According to RS-DDH+SOC, H3 Na2 Rb1 (Immm) (on the lattice of CsNa2H3) has a theoretical smallest direct gap of 5.624 eV.
According to r2SCAN+D3(BJ), HgGaSTe (P-3m1) has a density of states within about 0.2 eV of the Fermi energy of 0.229 states/eV per atom.
At the optB88-vdW level, ordered MgSe0.5Te0.5 (R-3m) shows an electron band mass of 0.23 m_0.
According to SevenNet-0 (machine-learned potential), Ga2 Ge1 Mg1 N4 (Pm) has a formation energy of -0.53 eV atom⁻¹.
According to PET-OMat-S (machine-learned potential), Ni2 Sc3 Zn1 (P4/mmm) has a shear modulus (VRH average) of 40.29 GPa, a VRH Young's modulus of 105.4 GPa, an elastic stiffness c11 of 137.9 GPa, an elastic stiffness c12 of 70.72 GPa, an elastic stiffness c13 of 71.79 GPa and an elastic stiffness c33 of 120.1 GPa.
At the GGA-PBEsol level, O2 Sc2 Se1 (P-3m1) shows a bulk modulus B of 137 GPa.
At the PET-OMat-S (machine-learned potential) level, B2 Ga1 P2 Sb1 (P3m1) shows a shear modulus (VRH average) of 69.40 GPa, a VRH Young's modulus of 168.8 GPa, an elastic stiffness c11 of 186.9 GPa, an elastic stiffness c12 of 50.26 GPa, an elastic stiffness c13 of 46.15 GPa and an elastic stiffness c33 of 238.0 GPa.
According to HSE06+D3(BJ), S1 Se5 Sn3 (R3) has a volume per atom of 24.2 Å³ per atom.
According to r²SCAN, Al2 La1 Pt2 Sc1 (P-3m1) (at 12 GPa) has a theoretical electronic band gap of 0.00 eV.
According to LDA, WC-type molybdenum mononitride (remark: without LO-TO splitting) has an ω_max(Γ) of 524 cm⁻¹.
According to MACE-MPA-0 (machine-learned potential), ordered RbKSe0.25S0.75 (Pm) has a volume per atom of 34.1 Å³ per atom.
According to HSE, SrCaPtAl (R3m) has a theoretical electronic band gap of 0.00 eV.